1. PtSe4Sn, 2D sheet, +2% biaxial strain in its plane: WC calculated smallest direct gap 1.266 eV